DFT results

(12-1) MgNZr6 surface in No. 2 by r²SCAN => workfunction 3.9 eV
GaLiMg6O8 in No. 123 by r²SCAN => V/N 9 Å³ per atom
3R-silver gallate by HSE06 with spin-orbit coupling where it matters, at 300 K => density of states effective mass for electrons m_de with the HSE06 hybrid functional 0.38 mₑ
Ba2F20VZr3 in No. 1 by HSE => computed band gap 3.6 eV
Cu2MnSn in Fm-3m by r²SCAN => ΔE_f 0.0 eV/atom
Y3CBi in Pm-3m, (100) surface, slab: large by r²SCAN => adsorption energy E_ads of H at the r2SCAN level -0.86 eV
Ba3Ta2O7 in I4/mmm by r²SCAN => V/N 15 Å³ per atom
NaORb in No. 129 by r²SCAN => density ρ 3.88 g/cc, E_compound − E_competing phases -6 meV atom⁻¹, cohesive energy 2.77 eV/atom
Fe14GaMn in No. 221 by r²SCAN => net spin moment 2.5 μB per atom
O14Tl3V5 in No. 157 by HSE => computed band gap 2.9 eV
aurous iodide in No. 138 by r2SCAN+rVV10 => G-modulus 8 GPa, modulus of elasticity 21 GPa
Ag8In3 in C2/m, (113) surface by r²SCAN (remark: on (113), nearest to Ag) => dissociative adsorption barrier of gas-phase H2 (r2SCAN) 1.128 eV, r2SCAN energy of H2 fragments coadsorbed on neighboring sites 0.67 eV, r2SCAN transition-state energy for H2 dissociation 1.13 eV